When hexagonal TaPt3 in P6_3/mmc, No. 194 is calculated with r²SCAN, the mean interband ε2 from 800 to 2500 nm is 26. We ran r²SCAN on orthorhombic ScRu2Si in Cmcm, No. 63 and found that its mean interband ε2 from 800 to 2500 nm is 29. When LaPtSb in P63/mmc is calculated with r2SCAN+rVV10, the mean interband ε2 from 800 to 2500 nm is 20. We ran r²SCAN on orthorhombic Ir2GeAs in Pmc2_1, No. 26 and found that its mean interband ε2 from 800 to 2500 nm is 9.2. We ran r²SCAN on hexagonal Ba5Ga2Al3Sn in P-6m2, No. 187 and found that its mean interband ε2 from 800 to 2500 nm is 21. When orthorhombic Sc3Ru2Ge3 in Cmcm, No. 63 is calculated with r²SCAN, the mean interband ε2 from 800 to 2500 nm is 28. When tetragonal La2Ni3CuSn4 in P-4m2, No. 115 is calculated with r²SCAN, the mean interband ε2 from 800 to 2500 nm is 24. We ran r²SCAN on tetragonal Ta5RhIr4 in P4/mmm, No. 123 and found that its mean interband ε2 from 800 to 2500 nm is 14. When monoclinic HfSbS in C2/m, No. 12 is calculated with r²SCAN, the mean interband ε2 from 800 to 2500 nm is 13. When rhombohedral Y8C3OSe3 in R-3m, No. 166 is calculated with r²SCAN, the mean interband ε2 from 800 to 2500 nm is 9.3. We ran r2SCAN+rVV10 on YMgBi2 in P4/nmm and found that its mean interband ε2 from 800 to 2500 nm is 21. When Dy3Cu4Sn4 in Immm is calculated with r²SCAN, the mean interband ε2 from 800 to 2500 nm is 22. We ran r²SCAN on PdPt2Cu in R-3m and found that its mean interband ε2 from 800 to 2500 nm is 52. When orthorhombic YPtSn in Pnma, No. 62 is calculated with r²SCAN, the mean interband ε2 from 800 to 2500 nm is 22. When Pd8AlSb2 in Immm is calculated with r²SCAN, the mean interband ε2 from 800 to 2500 nm is 39. We ran r²SCAN on monoclinic MgPd2 in C2/m, No. 12 and found that its mean interband ε2 from 800 to 2500 nm is 29. When Zr2NbGa in P4/mmm is calculated with r²SCAN, the mean interband ε2 from 800 to 2500 nm is 33. When rhombohedral YbAmO4 in R-3m, No. 166 is calculated with r²SCAN, the mean interband ε2 from 800 to 2500 nm is 7.8. When rhombohedral NiPt in R-3m, No. 166 is calculated with r²SCAN, the mean interband ε2 from 800 to 2500 nm is 45. When LaNi2BiAs in P4/nmm is calculated with r²SCAN, the mean interband ε2 from 800 to 2500 nm is 33. When Ni2SnTe in P-6m2 is calculated with r²SCAN, the mean interband ε2 from 800 to 2500 nm is 31. When orthorhombic YAgAs2 in Pnma, No. 62 is calculated with r²SCAN, the mean interband ε2 from 800 to 2500 nm is 16. We ran r2SCAN+rVV10 on monoclinic Tl3Ag2PaSe6 in C2/m, No. 12 and found that its mean interband ε2 from 800 to 2500 nm is 10. When orthorhombic Zr2CuAl5 in Pbam, No. 55 is calculated with r²SCAN, the mean interband ε2 from 800 to 2500 nm is 20. When Zr6CuSb2 in P-62m is calculated with r²SCAN, the mean interband ε2 from 800 to 2500 nm is 30. We ran r²SCAN on tetragonal NiRh3Pt4 in I4/mmm, No. 139 and found that its mean interband ε2 from 800 to 2500 nm is 72. When orthorhombic YCuSn in Pnma, No. 62 is calculated with r²SCAN, the mean interband ε2 from 800 to 2500 nm is 23. When rhombohedral BaSn3As3 in R-3, No. 148 is calculated with r2SCAN+rVV10, the mean interband ε2 from 800 to 2500 nm is 8.2. When rhombohedral Ba2LaIr in R3m, No. 160 is calculated with r²SCAN, the mean interband ε2 from 800 to 2500 nm is 22. We ran r²SCAN on hexagonal Ca3AuAl3Sn2 in P-62m, No. 189 and found that its mean interband ε2 from 800 to 2500 nm is 26. When Chevrel-phase SnMo6Se8 is calculated with r²SCAN, the mean interband ε2 from 800 to 2500 nm is 7.4. When RhCu2Au in P4/mmm is calculated with r²SCAN, the mean interband ε2 from 800 to 2500 nm is 56.